Calculated properties

At the MACE-MPA-0 (machine-learned potential) level, the (001) surface of MnP-type IrSi (Pnma) (12.5 Å film) shows a surface energy of 2.11 J/m2.

At the PET-OMAD-S (machine-learned potential) level, the (100) face of tetragonal CsZr$_2$As$_2$ (I4/mmm) (film thickness 4.5 Å) shows a surface energy of 0.92 J/m2.

According to rev-vdW-DF2, the (010) face of monoclinic TiMoAl$_6$ (C2/m) (film thickness 5.7 Å) (remark: doubtful: it includes the strain energy of another functional's geometry) has a surface energy of 2.00 J/m2.

At the PBEsol level, the (110) face of tetragonal MnAl (P4/mmm) (film thickness 3.9 Å) shows a surface energy of 2.16 J/m2.

At the RPBE level, the (110) face of tetragonal MgMnN$_2$ (I$\bar{4}$2d) (film thickness 6.4 Å) (remark: doubtful: it includes the strain energy of another functional's geometry) shows a surface energy of 1.18 J/m2.

According to WC, the (110) face of cubic MgLuLi$_2$ (Fm$\bar{3}$m) (film thickness 5.0 Å) (remark: doubtful: it includes the strain energy of another functional's geometry) has a surface energy of 0.75 J/m2.

According to PBE, the (10$\bar{1}$1) face of hexagonal TaN (P$\bar{6}$2m) (film thickness 7.3 Å) (remark: doubtful: it includes the strain energy of another functional's geometry) has a surface energy of 2.44 J/m2.

At the MACE-MPA-0 (machine-learned potential) level, the (10$\bar{1}$0) face of trigonal CoNi$_2$Si$_6$ (P$\bar{3}$m1) (film thickness 6.6 Å) shows a surface energy of 1.43 J/m2.

At the PBE level, the (010) surface of HfZrSi2 (P21/m) (5.7 Å film) shows a surface energy of 1.79 J/m2.

At the PBE+D3(BJ) level, the (001) surface of AlCu (Pmmn) (20.7 Å film) (remark: doubtful: it includes the strain energy of another functional's geometry) shows a surface energy of 1.88 J/m2.

According to PBEsol, the (100) surface of PdSeS (Pca21) (11.5 Å film) has a surface energy of 0.63 J/m2.

At the MACE-MPA-0 (machine-learned potential) level, the (010) face of monoclinic Cu$_3$In$_2$AlO$_6$ (C2/m) (film thickness 14.4 Å) shows a surface energy of 0.98 J/m2.